Computed values

Calculations on the Mo-Pt-Al compound MoPtAl$_{2}$ (P4/mmm, no. 123) with PET-MAD-S 1.6 (machine-learned potential) (remark: doubtful: it relaxed to a cell whose proportions differ from the given one's by over 8%) yield a bulk elastic modulus of 181 GPa.
With MACE-MPA-0 (machine-learned potential), we obtain for NaBiHf2O6 (R3) a bulk elastic modulus of 120 GPa.
With MACE-MPA-0 (machine-learned potential), we obtain for HfCrC (P3m1) a bulk elastic modulus of 168 GPa.
With PET-OMat-S (machine-learned potential), we obtain for ordered In$_{0.6}$Ga$_{0.4}$Sb (R3m, no. 160) a bulk elastic modulus of 38 GPa.
Calculations on the Ni-In compound Ni$_{2}$In (Fd-3m, no. 227) with LDA yield a bulk elastic modulus of 175 GPa.
With HSE, we obtain for the Co-Al compound Co$_{2}$Al$_{3}$ (P-3m1, no. 164) a bulk elastic modulus of 156 GPa.
Calculations on ordered SrPdMnSi$_{0.5}$Ge$_{1.5}$ (C2, no. 5) with GGA-PBEsol yield a bulk elastic modulus of 81 GPa.
With GGA-PBEsol, we obtain for AgAuSn (R-3m) a bulk elastic modulus of 83 GPa.
Calculations on Ba3S2Se (P-3m1) with LDA yield a bulk elastic modulus of 49 GPa.
Calculations on Ru$_{4}$HfSi$_{3}$ (ruthenium hafnium silicide) (Im-3m, no. 229) with GGA-PBEsol yield a bulk elastic modulus of 261 GPa.
Calculations on Cs$_{2}$LiAlCl$_{6}$ (cesium lithium aluminum chloride) (Fm-3m, no. 225) with GGA-PBEsol yield a bulk elastic modulus of 25 GPa.
Calculations on NaAg$_{3}$Br$_{3}$I (P4/mmm, no. 123) with SG4 yield a bulk elastic modulus of 39 GPa.
With SevenNet-l3i5 (machine-learned potential), we obtain for Rb$_{2}$Cd$_{2}$OSe$_{2}$ (C2/m, no. 12) a bulk elastic modulus of 20 GPa.
Calculations on the Pd-Al compound Pd$_{5}$Al$_{3}$ (Cmmm, no. 65) with PET-OMAD-S (machine-learned potential) yield a bulk elastic modulus of 167 GPa.
With PET-MAD-S 1.6 (machine-learned potential), we obtain for ordered Cs$_{0.8}$K$_{0.2}$F (I4, no. 79) a bulk elastic modulus of 25 GPa.
Calculations on In3AlSbAs3 (Pmm2) with HSE yield a bulk elastic modulus of 58 GPa.
With MACE-MPA-0 (machine-learned potential), we obtain for CsSnSbBr$_{6}$ (P312, no. 149) a bulk elastic modulus of 8 GPa.
Calculations on LaYPt2B2N2 (P4mm) with GGA-PBEsol yield a bulk elastic modulus of 195 GPa.
Calculations on In$_{3}$PAsSb (Cm, no. 8) with GGA-PBEsol yield a bulk elastic modulus of 54 GPa.
With PET-OMat-S (machine-learned potential), we obtain for Y$_{2}$InS (yttrium indium sulfide) (R-3m, no. 166) a bulk elastic modulus of 65 GPa.
Calculations on Ca$_{2}$SnPb$_{3}$Te$_{6}$ (calcium tin lead telluride) (C2, no. 5) with GGA-PBEsol (remark: doubtful: it relaxed to a cell whose proportions differ from the given one's by over 8%) yield a bulk elastic modulus of 44 GPa.
Calculations on MoCo$_{3}$Si$_{4}$ (molybdenum cobalt silicide) (R3, no. 146) with PET-OMat-S (machine-learned potential) yield a bulk elastic modulus of 184 GPa.
Calculations on the Hf-Pd compound Hf$_{8}$Pd (I4/mmm, no. 139) with MACE-MPA-0 (machine-learned potential) yield a bulk elastic modulus of 115 GPa.
Calculations on CsYTe$_{2}$ (cesium yttrium telluride) (P-3m1, no. 164) with GGA-PBEsol yield a bulk elastic modulus of 29 GPa.